DFT results

Tl<sub>4</sub>PoSe<sub>5</sub> (I4/m) by HSE06 -> calculated band gap 0.00 eV
Ca<sub>2</sub>Mn<sub>12</sub>As<sub>7</sub> (P-6) by HSE06 -> calculated band gap 0.00 eV
FrGaSeS (P-1) by HSE06 -> calculated band gap 3.60 eV
Sc<sub>3</sub>Zn<sub>9</sub>Al<sub>2</sub> (Immm) by r²SCAN -> calculated band gap 0.00 eV
Ag2HgSnTe2S2 (C2) by GW (G0W0 from HSE06) -> calculated band gap 0.84 eV
AgGeTe<sub>3</sub> (Cc) by r2SCAN+rVV10 -> calculated band gap 0.77 eV
Sr<sub>2</sub>CoPN (P2<sub>1</sub>/m) by HSE06 -> calculated band gap 1.99 eV
AcRuIrGe<sub>2</sub> (I-4m2) by HSE06 -> calculated band gap 0.00 eV